First-principles data

* Sr3Ca3As4P2 in P-62m: r2SCAN+rVV10 and r2SCAN Fröhlich coupling constant α for electrons 0.718, polaron binding energy for electrons 21 meV, electron polaron mass 0.28 m_0, dimensionless Fröhlich hole–phonon coupling constant 0.834, hole polaron binding energy 24 meV, effective mass of the hole polaron 0.63 m_0
* orthorhombic SiSe in Cmc21, No. 36, 600 K: r2SCAN+rVV10 median heat-carrier speed in the least thermally conductive direction 1.4 km s⁻¹, median relaxation time of heat-carrying phonons along the lowest-κ direction 26 ps
* BaAg2GeTe3S in P1, electrons: r2SCAN with spin–orbit coupling (remark: The undoped crystal's own electrons and holes change the coefficient by 10 μV/K or more up to 10¹⁹ per cm³ at 600 K and up to 10¹⁹ at 900 K, and the second set's often at heavier doping and lower temperature too. Those values hang on the gap, and on giving electrons and holes the same relaxation time. r2SCAN usually makes a gap too narrow. HSE06 gives these bands a gap of 0.65 eV) Seebeck coefficient at 900 K and a carrier concentration of 1e+18 cm⁻³ -36 uV/K, Seebeck coefficient at 900 K and a carrier concentration of 1e+19 cm⁻³ -134 uV/K, Seebeck coefficient at 900 K and a carrier concentration of 1e+20 cm⁻³ -167 uV/K, Seebeck coefficient at 900 K and a carrier concentration of 1e+21 cm⁻³ -72 uV/K
* tetragonal Sr2NiMoO6 in I4/m, No. 87, 600 K: r2SCAN+U median MFP of heat-carrying phonons 1.1 nm, κ-weighted median phonon speed 2.4 km s⁻¹, median lifetime of heat-carrying phonons 0.56 ps
* tetragonal MgBeTe2 in I-42d, No. 122, 600 K: r2SCAN+rVV10 phonon frequency below which 50% of the heat is carried for a grain size of 100 nm 66 1/cm, phonon frequency below which 90% of the heat is carried for a grain size of 100 nm 108 1/cm
* Ba8Bi4H2O in I4/mmm: r2SCAN+rVV10 (remark: has imaginary modes) most negative phonon frequency -87 1/cm, highest phonon frequency ω_max 870 1/cm, highest long-wavelength LO phonon frequency ωLO 870 1/cm
* monoclinic LaNb3O9 in C2, No. 5: DFT (r2SCAN) (remark: signs depend on the cell's orientation) electro-optic coefficient r61 57.0 pm/V, electro-optic coefficient r22 41.9 pm/V, electro-optic coefficient r43 26.1 pm/V, electro-optic coefficient r32 19.2 pm/V, electro-optic coefficient r12 11.3 pm/V, electro-optic coefficient r63 -10.8 pm/V
* Ta3Ga2 in P4/mbm: PBEsol with spin–orbit coupling ħΩ_p 3.6 eV, RMS Fermi speed 0.50 ×10⁶ m/s, spin-summed density of states at the Fermi energy 0.32 per eV per atom, electron–phonon coupling constant λ 0.20, transport EPC parameter 0.21, phonon energy at which the cumulative transport electron-phonon coupling reaches half its total 14 meV
* PdTiF6 in R-3, at 600 K: DFT (r2SCAN) lattice component of thermal conductivity (κl) 2.3 W/m·K, κ_lat without phonon-isotope scattering 2.3 W/m·K, κL at 100 nm grain size 2.0 W/m·K, phonon thermal diffusivity Dph 0.80 mm²/s, isochoric heat capacity Cv 2.91 MJ/(m³ K), heat-capacity-weighted relative anharmonic linewidth (% of phonon frequency) 7.9
* AgMgGaSe3 in Cm: r2SCAN and r2SCAN+rVV10 refractive index for light polarized at θ = 42° from z and φ = 0° from x 2.481, refractive index for light polarized at θ = 48° from z and φ = 180° from x 2.510, refractive index for light polarized along the b axis 2.542
* rhombohedral AgZr2(PO4)3 in R-3c, No. 167, electron transport: HSE06 with spin–orbit coupling (remark: The electrons are so heavy that they may hop rather than move in bands, which the calculation assumes) Seebeck coefficient at 900 K and a carrier concentration of 1e+18 cm⁻³ -826 uV/K, Seebeck coefficient at 900 K and a carrier concentration of 1e+19 cm⁻³ -628 uV/K, Seebeck coefficient at 900 K and a carrier concentration of 1e+20 cm⁻³ -430 uV/K, Seebeck coefficient at 900 K and a carrier concentration of 1e+21 cm⁻³ -234 uV/K
* tetragonal FeOF in P42/m, No. 84, 300 K: r2SCAN+U lattice component of thermal conductivity (κl) 8.0 W/m·K, κ_lat without phonon-isotope scattering 8.0 W/m·K, κL at 100 nm grain size 6.1 W/m·K, phonon thermal diffusivity Dph 2.6 mm²/s, isochoric heat capacity Cv 3.02 MJ/(m³ K), heat-capacity-weighted relative anharmonic linewidth (% of phonon frequency) 2.1
* tetragonal HoAgTe2 in P-421m, No. 113, 300 K: r2SCAN+rVV10 median MFP of heat-carrying phonons 31 nm, κ-weighted median phonon speed 1.6 km s⁻¹, median lifetime of heat-carrying phonons 19 ps
* orthorhombic Cu(IO3)(OH) in Pnma, No. 62: r2SCAN+rVV10 highest phonon frequency ω_max 3419 1/cm, highest long-wavelength LO phonon frequency ωLO 3419 1/cm, average phonon frequency ⟨ω⟩ 537 1/cm, Debye temperature θD from the average phonon frequency 1030 K, max. phononic bandgap width 2314 1/cm, vibrational zero-point energy 99.9 meV/atom
* tetragonal BaAgTeF in P4/nmm, No. 129, electron transport: HSE06 with spin–orbit coupling Seebeck coefficient at 600 K and a carrier concentration of 1e+18 cm⁻³ -435 uV/K, Seebeck coefficient at 600 K and a carrier concentration of 1e+19 cm⁻³ -244 uV/K, Seebeck coefficient at 600 K and a carrier concentration of 1e+20 cm⁻³ -104 uV/K
* orthorhombic Sr2ZnAs2 in Cmc21, No. 36, 300 K: r2SCAN+rVV10 median group speed of heat-carrying modes in the direction of best heat conduction 1.9 km s⁻¹, median τ of heat-carrying phonons along the κ_max direction 7.6 ps